Computed values

Calculations on a neutral Y vacancy in GaAu2Y3Mg3 (No. 189) (periodic cell with 27 atoms) with DFT (PBEsol) yield a DOS near E_F (about ±0.4 eV) of 0.676 states/eV per atom.

Calculations on a neutral Co vacancy in CoNb3 (No. 223) (periodic cell with 32 atoms) with MS-B86bl yield a DOS near E_F (about ±0.4 eV) of 1.056 states/eV per atom.

Calculations on Ni6PtFe7 (No. 123) with r2SCAN meta-GGA yield a DOS near E_F (about ±0.4 eV) of 0.625 states/eV per atom, a spin polarisation of the electronic states near the Fermi level of -55.04 % and a maximum local spin moment of 2.940 μB.

Calculations on Cu-site Au in CuNiMg2 (No. 225) (sublattice concentration 1/8) with WC yield a DOS near E_F (about ±0.4 eV) of 0.439 states/eV per atom.

Calculations on In-site Hg in In2AuLa3Mg3 (No. 157) (sublattice concentration 1/12) with HSE12s yield a DOS near E_F (about ±0.4 eV) of 0.729 states/eV per atom.

With WC, we obtain for Al6Fe (No. 63) a DOS near E_F (about ±0.4 eV) of 0.337 states/eV per atom.

With r2SCAN meta-GGA, we obtain for P-site Sb (9-fold site) in Co6MgP4 (No. 187) (sublattice concentration 1/12) a DOS near E_F (about ±0.4 eV) of 0.587 states/eV per atom.

Calculations on Co7Zr4Ge6 (No. 229) with DFT-LDA yield a DOS near E_F (about ±0.4 eV) of 0.541 states/eV per atom.

Calculations on neutral C at an interstitial site in InAg2 (No. 62) (periodic cell with 24 atoms) with rev-vdW-DF2 yield a DOS near E_F (about ±0.4 eV) of 0.281 states/eV per atom.

With HSE06 hybrid DFT, we obtain for a neutral N vacancy (site 2 of 4) in ordered Ga1.5Al0.5NSb (No. 1) (periodic cell with 32 atoms) a DOS near E_F (about ±0.4 eV) of 0.160 states/eV per atom.

With HSE06 hybrid DFT, we obtain for Ir-site Pd (14-fold site) in Ir4Zr3 (No. 148) (sublattice concentration 1/16) a DOS near E_F (about ±0.4 eV) of 0.430 states/eV per atom.

Calculations on Rh3AuZn4 (Pmmm) with AM05 yield a DOS near E_F (about ±0.4 eV) of 0.373 states/eV per atom.